{"compound": "a free-standing (100) film of 6 cation layers cut from non-polar orthorhombic (Pbcn) HfO2", "system": "indexed on a 4.9 × 5.7 × 5.2 Å cell, at -1.5% biaxial strain, bare", "method": "r2SCAN+rVV10", "remark": "not checked against measurements", "in-plane stress along the 5.13 Å cell edge in the bulk crystal at the same strain (tensile positive) [GPa]": -3.13, "in-plane stress σ orthogonal to the 5.13 Å cell vector (bulk reference at the same strain, + tensile, − compressive) [GPa]": -1.94, "magnitude of σxy in the identically strained bulk (x along the 5.13 Å cell edge, y in-plane) [GPa]": 0.00, "surface stress component parallel to the 5.13 Å lattice vector (positive = tensile) [N/m]": -3.16, "surface stress perpendicular to the 5.13 Å cell edge (tensile positive) [N/m]": 0.12, "absolute shear surface stress along the 5.13 Å lattice vector [N/m]": 0.00}